First-principles data

* Si₃N₄ in P6₃/m, isostructural with β-Si₃N₄, shear plane (112̄0), shear direction [0001], remaining stresses relaxed: DFT (r2SCAN) interatomic distance of the most elongated Si-N neighbor pair at 17.5% applied shear strain 1.761 Å, interatomic distance of the most elongated Si-N neighbor pair at 21% applied shear strain 1.776 Å, interatomic distance of the most elongated Si-N neighbor pair at 24.5% applied shear strain 1.796 Å, interatomic distance of the most elongated Si-N neighbor pair at 26.2% applied shear strain 1.807 Å, interatomic distance of the most elongated Si-N neighbor pair at 28% applied shear strain 1.827 Å